We ran r2SCAN+rVV10 on P42/nmc tetragonal ZrO₂:(Sc,F), Sc on 3.12% of cation sites, F on 1.56% of anion sites (fully relaxed Zr₃₁ScO₆₃F supercell, one special quasi-random structure) and found that its ECN of F is 3.0 and its average first-shell bond length of F is 2.236 angstrom.